With r2SCAN+rVV10, we obtain for a surface Ga atom (bonded to 3 O, and to N of the adsorbate; 1.1 Å below the adsorbate-free surface's top heavy atom) beside the adsorbed product of the step O-Hf(NEtMe)3* + H2O → O-Hf(NEtMe)2(OH)* + HNEtMe (earlier: Hf(NEtMe)4 binds at O-H and loses NEtMe as HNEtMe) on amorphous InGaZnO4 with 6.9 OH per nm² (coverage 0.86 per nm²) (remark: one small patch, and a learned potential made the glass; the surface is metastable, as it has a lower form; the product may have lower forms) a min. Ga-O bond distance of 1.84 Å, a longest Ga–O bond length of 1.87 Å and a length of the Ga-N bond to the adsorbed species of 1.95 Å. With r2SCAN+rVV10, we obtain for a surface Ga atom (bonded to 3 O, and to F of the adsorbate; 0.2 Å below the adsorbate-free surface's top heavy atom; one of 2 alike) beside reacted MoF6 (split into F4Mo (on Ga and O) and 2 × F (on Ga)) on β-Ga2O3 (010) surface without adsorbates (at a coverage of 0.73/nm²) (remark: the surface is metastable, as it has a lower form; other products may be lower) a min. Ga-O bond distance of 1.75 Å, a longest Ga–O bond length of 1.88 Å and a length of the Ga-F bond to the adsorbed species of 1.94 Å.